Simulation summary

HSE06 hybrid DFT gives H(i) in silicon (overall spin moment 0 μB when the defect charge is +1, 1 μB when it is 0) (remark: one charge is never the lowest (negative U); such values missed their lab check) a 0 K emission peak width (FWHM) for capture of a CBM electron by the +1 charge state of 0.09 eV and a FWHM at 0 K of the luminescence from hole capture by a centre of charge 0 of 0.09 eV.
DD-r2SCAN predicts that Cu(Ga) in gallium nitride (overall spin moment 1 μB when the defect charge is -1, 0 μB when it is -2) (remark: such values missed their lab check) has a FWHM at 0 K of the luminescence from hole capture by a centre of charge -2 of 0.43 eV.
r2SCAN meta-GGA gives interstitial Fe in β-Si3N4 (space group P63/m) (net spin 2 μB at charge -2 and 1 μB at charge -3) (remark: the same atoms are lower as another defect; may be a broken-symmetry spin state; such values missed their lab check) a FWHM at 0 K of the luminescence from hole capture by a centre of charge -3 of 0.51 eV.
HSE06 hybrid DFT predicts that vanadium (V, which isn't a vacancy) on Hf's site in monoclinic HfO2 (space group P21/c) (net spin 2 μB at charge -1 and 3 μB at charge -2) (remark: the host also self-traps holes; such values missed their lab check) has a FWHM at 0 K of the luminescence from hole capture by a centre of charge -2 of 0.53 eV.
DD-r2SCAN gives Be(C) in 4H-silicon carbide (k configuration on the C sublattice, M(q = 0) = 2 μ_B, M(q = -1) = 1 μ_B) (remark: the same atoms are lower as another defect; the spin is unsure; such values missed their lab check) a 0 K emission peak width (FWHM) for capture of a CBM electron by the 0 charge state of 0.39 eV and a FWHM at 0 K of the luminescence from hole capture by a centre of charge -1 of 0.39 eV.
HSE06 hybrid DFT predicts that Ir(i) in α-quartz silica (space group P3221) (spin state with total moment 1 μB for defect charge +2 and 2 μB for defect charge +1, metastable form of the defect at charge +1) (remark: a lower electronic state was found; such values missed their lab check) has a 0 K emission peak width (FWHM) for capture of a CBM electron by the +2 charge state of 0.63 eV and a FWHM at 0 K of the luminescence from hole capture by a centre of charge +1 of 0.53 eV.